| Crystal | Symmetry | System | Method | Remark | Result |
|---|---|---|---|---|---|
| CuGaAsCl | R3m, #160 | - | DFT (LDA) | - | electronic density of states near the Fermi level (within about 0.2 eV) 0.255 states/eV per atom |
| ReMoO6 | P4mm, #99 | - | vdW-DF2 | - | electronic density of states near the Fermi level (within about 0.2 eV) 0.191 states/eV per atom; G_VRH 82.50 GPa; Young's modulus (Voigt–Reuss–Hill average) 211.8 GPa; elastic constant C11 309.8 GPa; elastic constant C12 189.2 GPa; elastic constant C13 97.98 GPa |
| Sr4Al2PN | Amm2 | on the lattice of Sr4In2PN | DFT (LDA) | doubtful: the average over energy may be far from the value at the Fermi level itself, and can even change the other way | electronic density of states near the Fermi level (within about 0.2 eV) 0.515 states/eV per atom |
| Ti3VC2N2 | R3m, #160 | biaxially strained by -1.5% in the (0001) plane | DFT-PBEsol | - | electronic density of states near the Fermi level (within about 0.2 eV) 0.397 states/eV per atom; total energy per atom referenced to zero strain 8.291 meV atom⁻¹; mean in-plane normal stress in the tension-positive convention -9.453 GPa |
| In3B2PSb4 | R3m | - | DFT-PBE | - | electronic density of states near the Fermi level (within about 0.2 eV) 0.143 states/eV per atom |
| Si4GeSn3 | P2, #3 | - | DFT-PBEsol | - | electronic density of states near the Fermi level (within about 0.2 eV) 0.037 states/eV per atom |
| RuFeCTe | Pmn2_1, #31 | - | DFT-PBEsol | - | electronic density of states near the Fermi level (within about 0.2 eV) 0.737 states/eV per atom; maximum site-projected spin moment 1.243 Bohr magnetons |
| Hf2ZrNbN4 | Cmmm, #65 | uniaxially strained by -4.5% along [001] | MS2 | - | electronic density of states near the Fermi level (within about 0.2 eV) 0.336 states/eV per atom |
| InBTeF4 | F-43m, #216 | - | DFT-PBE | doubtful | electronic density of states near the Fermi level (within about 0.2 eV) 0.077 states/eV per atom |
| TaSi | Cmmm, #65 | - | DFT-PBE | - | electronic density of states near the Fermi level (within about 0.2 eV) 0.410 states/eV per atom; mean Fermi speed 8.305 10⁵ m/s |
| CaHg3 | Pm-3m, #221 | - | DFT-PBE | - | electronic density of states near the Fermi level (within about 0.2 eV) 0.481 states/eV per atom; mean Fermi speed 8.383 10⁵ m/s |
| rutile WO2 | - | - | PBE+D3(BJ) | - | electronic density of states near the Fermi level (within about 0.2 eV) 0.294 states/eV per atom; G_VRH 151.6 GPa; Young's modulus (Voigt–Reuss–Hill average) 389.0 GPa; total energy with respect to the P63/mmc structure 36.74 meV atom⁻¹ |